DFT results

crystal, system, functional, remark, result
"B4-type GaN with 41.7% of its cation sites occupied by Sc, columnar dopant ordering along the c axis", "σ = 0, Ga28Sc20N48 supercell", LDA, not checked against measurements, electromechanical coupling coefficient k_t² 13.9 %
RuO4 adsorbed on the clean InP(110) surface, "coverage 0.68 per nm², reacted: split into RuO3 (on In and P) and O (on In and P), 1 Ru-O bond opened", RPBE-D3//r2SCAN+rVV10, the same calculation in r2SCAN+rVV10 missed its lab check; other products may be lower, reactive adsorption energy from the gas (negative if exothermic) -3.26 eV
"amorphous multicomponent oxide with In, Ga and Zn cations in a mole ratio of 3:1:2", "O atom (neighbours Zn at 1.98 Å (which has 5 O), In at 2.06 Å (5 O), In at 2.18 Å (5 O); 3.78 Å from the defect) at an O vacancy holding one H (charge -1; as H on metal; the missing O was bonded to 3 In; nearest metals In at 1.5 Å, In at 2.2 Å, Ga at 2.5 Å, In at 2.7 Å and In at 3.5 Å)", LAK on r2SCAN geometries, "such values missed their lab check; a learned potential made the glass; it may ionize in a larger cell; metals trap two of the electrons, and in HSE06 such forms are almost never as stable as charge +1; includes a lasting rearrangement of the glass", ¹⁷O QCC (C_Q) 4.92 MHz; EFG asymmetry parameter η 0.49
amorphous GaZnO_x (Ga/Zn = 2/1), "Ga atom (neighbours O at 1.84, 1.87 and 1.88 Å; nearest metal Zn at 2.80 Å; 2.07 Å from the defect) with the most spin in its sphere at an O vacancy (charge +1; the missing O was bonded to 2 Ga and 1 Zn; nearest metals Zn at 1.9 Å, Ga at 2.1 Å, Ga at 2.3 Å, Ga at 3.5 Å and Zn at 3.8 Å)", r2SCAN, a learned potential made the glass; this form is never the stable one in HSE06, site-projected s spin magnetisation (PAW sphere) 0.078 electrons; on-site p spin magnetisation within the PAW radius 0.102 electrons; d contribution to the atomic spin moment inside the PAW sphere 0.009 electrons
wurtzite AlN with 8.33% Ga and 8.33% Lu on the cation sublattice, "σ = 0, monodomain, single SQS configuration, Al40Ga4Lu4N48", r2SCAN, not checked against measurements, "piezoelectric tensor element e33 1.50 C/m2; piezoelectric tensor element e31 -0.57 C/m2; piezoelectric tensor element e15 -0.31 C/m2; e31,f -1.06 C/m2"
the reaction WO2I* → WO2* + I* on Si-terminated tetragonal WSi2(112), -, harmonic transition-state theory on rev-vdW-DF2, this method missed its lab check on barriers; the surface itself rearranges, "log10 k_b (s⁻¹ per site, unit coverages) at 300 °C 11.2"
α-quartz SiO2, "S–S complex (S_O–S_O), charge state +2", r2SCAN, -, average net Bader charge of 2 silicon atoms at a distance of 2.5 Å from the defect centre 3.14 e; average net Bader charge of 4 oxygen atoms at a distance of 2.9 Å from the defect centre -1.60 e; average net Bader charge of 2 silicon atoms at a distance of 3.1 Å from the defect centre 3.12 e; average net Bader charge of 2 oxygen atoms at a distance of 3.4 Å from the defect centre -1.60 e; average net Bader charge of 4 oxygen atoms at a distance of 3.8 Å from the defect centre -1.59 e
the gas-phase reaction SbH2(NHtBu) → SbH2(NH2) + Me2C=CH2, -, ωB97M(2)//PBE0-D3(BJ), not checked against measurements, ΔH(298 K) of reaction 69.1 kJ/mol
bare (111) face of copper, "reaction MoO2Cl2 → MoO2Cl* + Cl* at a full inhibitor layer of acetic acid (bound by AcOH → C2H3O2* + ½ H2; 6.7 per nm²), less one molecule per cell,, A = 1.48 nm² per cell", rev-vdW-DF2//r2SCAN+rVV10, "not checked against measurements; from a constrained structure, not a true saddle; the inhibitors move aside, over an unknown barrier; the top may be a constrained point on the way into the layer", "saddle-point energy relative to the isolated reactants -0.10 eV; ΔE‡ shift of the TS level by the inhibitor (inhibited − uninhibited, best site on each) 0.65 eV"
amorphous InGaZnO4 of low density (4.75 g/cm³), "Ga atom (neighbours O at 1.76, 1.77 and 1.80 Å; nearest metal Ga at 3.07 Å; 2.54 Å from the defect) at an O vacancy (charge +2; the missing O was bonded to 1 In, 1 Ga and 1 Zn; nearest metals Zn at 1.9 Å, In at 2.2 Å, Ga at 2.5 Å, Ga at 3.2 Å and Ga at 3.3 Å)", LAK on r2SCAN geometries, such values missed their lab check; a learned potential made the glass, ⁷¹Ga quadrupolar coupling constant C_Q 60.1 MHz; EFG asymmetry parameter η 0.19
Si, "substitutional O atom, defect charge 0, point group C2v", PBEsol at r2SCAN's lattice, -, "mean bond length d_O–Si from the defect O to its 2 nearest Si atoms (64-atom host supercell, 1×1×1 k-mesh) 1.709 Å"
N dangling bond (backed by three Ga) with added H near the interface of Al2O3 on GaN(0001), "in the GaN, 1.2 Å away from interface 2 with Al2O3, nitrogen face (000-1)", HSE06, one site in one model; a lower structure may be missing; not checked against measurements, "passivation energy referenced to molecular H2 (negative = exothermic, E_F at mid-gap of GaN) -2.22 eV"
Mo_5 cluster on graphene, energetically best mounded or standing shape, r2SCAN+rVV10, -, "shortest Mo-Mo distance in the cluster 2.21 Å; distance to the nearest surface C atom 2.29 Å; cluster charge by Bader (QTAIM) partitioning 1.26 e; μ_spin(cluster), Hirshfeld 2.1 μB; cluster–substrate binding energy excluding the relaxation of the detached cluster (positive = bound) 3.39 eV"
"Ta-substituted tetragonal MoSi2(112) (Si-terminated, one Si → Ta, site depth 0.5 Å)", -, r2SCAN+rVV10 on rescaled rev-vdW-DF2 geometries, the same calculation in rev-vdW-DF2 missed its lab check on pure metals, substitution energy of Ta for Si relative to bulk Ta and bulk Si 1.25 eV; E_segr from a like site at 4.4 Å depth to this site (negative if exothermic) -0.43 eV
gaseous ClO2, name: chlorine dioxide, ωB97M-V//ωB97X-D3(BJ), -, O 2p character of the excess-electron orbital in the relaxed anion 65 %; Cl 3p character of the excess-electron orbital in the relaxed anion 32 %; RMS radius of the excess-electron orbital in the relaxed anion 1.5 Å
OH⁻ + Rh(OH) fragmentation channel in DEA to gaseous Rh(OH)2, -, r2SCAN-D4//ωB97X-D3(BJ), not checked against measurements, thermochemical reaction threshold ΔE(0 K) 1.81 eV